Within r2SCAN+rVV10, a neutral native silver interstitial (Ag$_{\mathrm{i}}$) in caesium silver iron chloride (Fm$\bar{3}$m) (40-atom cell, μ$_{i}$ = μ$_{i}$(pure element)) (remark: not the ground state) is found to have an E$_{form}$ of 1.26 eV.
Within r²SCAN, a neutral nickel vacancy (V$_{\mathrm{Ni}}$) in Sc$_{3}$Pd$_{2}$Ni (P4/mmm) (24-atom cell, μ$_{i}$ = μ$_{i}$(pure element)) is found to have an E$_{form}$ of 1.42 eV.
A neutral gallium-on-silver antisite (Ga$_{\mathrm{Ag}}$) in Mg$_{6}$Ag$_{2}$Ga (P$\bar{3}$m1) (36-atom cell, μ$_{i}$ = μ$_{i}$(pure element)) was studied in PET-OMAD-S (machine-learned potential), where its E$_{form}$ equals 0.19 eV.
Within HSE06, a neutral Co-on-Ni antisite in Y2CoNiB2N2 (P-4m2) (32-atom cell, from the pure elements) (remark: doubtful: it includes the strain energy of another functional's geometry) is found to have an E$_{form}$ of 0.33 eV.
Within r2SCAN+rVV10, a neutral H interstitial in LiYB4H16 (P-42m) (44-atom cell, from the pure elements) (remark: doubtful: it includes the strain energy of another functional's geometry) is found to have an E$_{form}$ of 2.33 eV.
Within r²SCAN, a neutral bismuth vacancy (V$_{\mathrm{Bi}}$) in SrCuBiS$_{3}$ (Cmcm) (36-atom cell, μ$_{i}$ = μ$_{i}$(pure element)) is found to have an E$_{form}$ of 2.74 eV.
Within AM05, a neutral Ge-on-Al antisite in Y3NiAl3Ge2 (P31m) (27-atom cell, from the pure elements) (remark: doubtful: it includes the strain energy of another functional's geometry) is found to have an E$_{form}$ of 0.18 eV.
A neutral niobium-on-aluminum antisite (Nb$_{\mathrm{Al}}$) in Hf$_{2}$NbAl (P4/mmm) (32-atom cell, μ$_{i}$ = μ$_{i}$(pure element)) was studied in HSE06 (remark: doubtful: it includes the strain energy of another functional's geometry), where its E$_{form}$ equals 1.71 eV.
A neutral Rh vacancy in BaRh2F12 (P-1) (30-atom cell, from the pure elements) was studied in r2SCAN+rVV10 (remark: doubtful: it includes the strain energy of another functional's geometry), where its E$_{form}$ equals 11.03 eV.
Within HSE06, a neutral Co-on-Ti antisite (next to 10 Al and 2 Co) in Ti3CoAl8 (P2/m) (24-atom cell, from the pure elements) (remark: doubtful: it includes the strain energy of another functional's geometry) is found to have an E$_{form}$ of 1.74 eV.
Within N12, a neutral native hydrogen interstitial (H$_{\mathrm{i}}$) in KHBr$_{2}$ (P6$_{3}$/mmc) (32-atom cell, μ$_{i}$ = μ$_{i}$(pure element)) (remark: doubtful: it includes the strain energy of another functional's geometry) is found to have an E$_{form}$ of 1.49 eV.
Within r²SCAN, a neutral antimony vacancy (V$_{\mathrm{Sb}}$) (11-fold site) in Cs$_{2}$Sb (Pnma) (48-atom cell, Cs-rich growth conditions) is found to have an E$_{form}$ of 0.35 eV.